Calculated properties

formula  space group  theory  softest optical mode frequency at q = 0 (negative if unstable) [cm⁻¹]
Ag2 Ga2 Zn1  P-3m1  r2SCAN  43.09